* HfV2WN4 [Pmm2, orthorhombic]: DFT-PBEsol bulk modulus 337 GPa